[r²SCAN+rVV10] MgGa2Te4 [R-3m]: E_form = -0.55 eV atom⁻¹